Crystal	Symmetry	Theory	Result
Ru5WSi4	P4/mmm, No. 123	DFT (r2SCAN)	W 5d PDOS at E_F (states/eV/W atom) 0.61; Ru 4d PDOS at E_F (states/eV/Ru atom) 0.23; Si 3p PDOS at E_F (states/eV/Si atom) 0.065
NaInSe2O6	Pnma, No. 62	DFT (r2SCAN)	indium 5s occupation number per atom 0.5; occupied In 5s band centre relative to the VBM -5.64 eV; indium 5p occupation number per atom 0.8; occupied In 5p band centre relative to the VBM -4.09 eV; selenium 4p occupation number per atom 2.1; occupied Se 4p band centre relative to the VBM -4.66 eV
Zn2VO7P	Cm, No. 8	DFT (r2SCAN)	zinc 3d occupation number per atom 9.9; occupied Zn 3d band centre relative to the VBM -4.23 eV; vanadium 3d occupation number per atom 2.9; occupied V 3d band centre relative to the VBM -3.68 eV; phosphorus 3p occupation number per atom 1.0; occupied P 3p band centre relative to the VBM -5.45 eV
ZnAgRbTe2	Cmme, No. 67	r2SCAN+rVV10	rubidium 4p occupation number per atom 6.0; occupied Rb 4p band centre relative to the VBM -11.53 eV; silver 4d occupation number per atom 9.9; occupied Ag 4d band centre relative to the VBM -3.69 eV; zinc 3d occupation number per atom 10; occupied Zn 3d band centre relative to the VBM -6.78 eV
SrLa2GaN	P4/mmm	r2SCAN+rVV10	N-site V_zz 1.47 ×10²¹ V/m²; η_Q(N) 0.00; N quadrupolar coupling magnitude 0.726 MHz; highest N NQR frequency 0.545 MHz
V2ScRb3O8	P-3m1, No. 164	r2SCAN shifted to the HSE06 gap	static refractive index n(0) 1.87; high-frequency dielectric constant 3.49; index of refraction n for 589 nm light 1.91; static electronic birefringence 0.036; optical birefringence at 589 nm 0.037; Abbe number V_d 28
InCoF5	C2/c, No. 15	r2SCAN+U	mean Bader atomic volume of cobalt 9.5 Å³; mean Bader atomic volume of indium 11.0 Å³; mean Bader atomic volume of fluorine 14.9 Å³
Bi2ZnBa7O2	I4/mmm, No. 139	r2SCAN+rVV10	Ba 5d PDOS at E_F (states/eV/Ba atom) 0.24; Zn 3d PDOS at E_F (states/eV/Zn atom) 0.002; Bi 6s PDOS at E_F (states/eV/Bi atom) 0.004; Bi 6p PDOS at E_F (states/eV/Bi atom) 0.043; O 2p PDOS at E_F (states/eV/O atom) 0.004
Zn2PtHf	Cmcm, No. 63	DFT (r2SCAN)	ε′(633 nm) -2.0; dielectric loss factor ε″ at 633 nm wavelength 15
EuBi2O4Cl	P4/mmm	r2SCAN shifted to the HSE06 gap	static refractive index n(0) 2.17; high-frequency dielectric constant 4.73; index of refraction n for 589 nm light 2.25; static electronic birefringence 0.090; optical birefringence at 589 nm 0.088; energy at which direct absorption first reaches 1 per micrometre 3.25 eV
CoCaO3	C2/c, No. 15	hybrid DFT (HSE06)	calculated bandgap energy 0.00 eV
Cs3RbK4Br8	R-3m	r2SCAN+rVV10	atomic volume 39.9 Å^3/atom
Co7Mn	Fm-3m, No. 225	DFT (r2SCAN)	E_f 0.00 eV atom⁻¹
HfZrO	P21/c	DFT (r2SCAN)	interband part of Im ε(ω) at a photon energy of 3 eV 12; interband part of Im ε(ω) at a photon energy of 5 eV 9.6
Cs2Mo3O12Se	P63, No. 173	r2SCAN shifted to the HSE06 gap	real part of the refractive index at 589 nm with the electric field perpendicular to c 2.18; refractive index for 589 nm light polarised parallel to the c-axis 2.12
TaCu2Au3	P4/mmm	DFT (r2SCAN)	ε′(633 nm) -12; dielectric loss factor ε″ at 633 nm wavelength 13